DFT results

Calculations on SrCuGa4 (Cmcm, no. 63) with r²SCAN yield a product of resistivity and electron mean free path along the least favourable axis of 18.1 ×10⁻¹⁶ Ω m².